First-principles data

[HSE] Ra2CoF6 (space group I4/mmm): magnitude of the largest Co magnetic moment within atomic spheres = 2.60 μB